Simulation summary

r2SCAN run on NaGaTe2 in Pmc21 finished: enthalpy of formation = -0.68 eV/atom
r2SCAN+rVV10 run on LiGaTe2 in P-3m1 finished: enthalpy of formation = -0.59 eV/atom
r2SCAN run on WMo3Re4 in Pm finished: enthalpy of formation = 0.06 eV/atom
r2SCAN run on Sc3SiCl3 in I4132 finished: enthalpy of formation = -1.69 eV/atom
r2SCAN run on Cs2RbGaOS2 in P21/c finished: enthalpy of formation = -1.50 eV/atom
r2SCAN run on Ca4Cu3NiV4O16(OH)4 in P-1 finished: enthalpy of formation = -2.23 eV/atom
r2SCAN run on Sr2C3 in I-43d finished: enthalpy of formation = -0.10 eV/atom
r2SCAN run on ZrSn3O8 in Immm finished: enthalpy of formation = -2.30 eV/atom
r2SCAN run on RuS2 in Pbca finished: enthalpy of formation = -0.68 eV/atom; vs observed: RuS2 (Pa-3): formation enthalpy -48.1 kcal/mol, or -0.695 eV/atom (298 K)
r2SCAN run on VMoC2 in P63/mmc finished: enthalpy of formation = -0.29 eV/atom
r2SCAN+rVV10 run on hexagonal BaZrSe3 in P63/mmc finished: enthalpy of formation = -1.89 eV/atom
r2SCAN run on Ta4WPd3Se in P4/nmm finished: enthalpy of formation = -0.39 eV/atom
r2SCAN run on CaAlSi4 in R-3m finished: enthalpy of formation = -0.20 eV/atom
r2SCAN run on PbRu2O6 in P-31m finished: enthalpy of formation = -1.17 eV/atom
r2SCAN+U run on Cu2MoO4 in P4/nbm finished: enthalpy of formation = -1.25 eV/atom
r2SCAN+rVV10 run on MnAlSi in Fdd2 finished: enthalpy of formation = -0.28 eV/atom
r2SCAN run on HgBe4Te4 in R3m finished: enthalpy of formation = -0.37 eV/atom
r2SCAN+U run on BaCo(SO4)2 in P-3 finished: enthalpy of formation = -2.04 eV/atom
r2SCAN+rVV10 run on HgSn2Se3 in C2/m finished: enthalpy of formation = -0.35 eV/atom
r2SCAN run on SrCaGa4I8 in I-4 finished: enthalpy of formation = -0.94 eV/atom
r2SCAN run on BiGa2O6 in P42/mnm finished: enthalpy of formation = -1.35 eV/atom
r2SCAN run on Sc2HfTaOs4 in P4/mmm finished: enthalpy of formation = -0.63 eV/atom
r2SCAN run on covellite CuS finished: enthalpy of formation = -0.28 eV/atom; vs observed: formation enthalpy -0.275 eV/atom (covellite, 298.15 K)
r2SCAN run on Sm3AgSiSe3S4 in P63 finished: enthalpy of formation = -1.68 eV/atom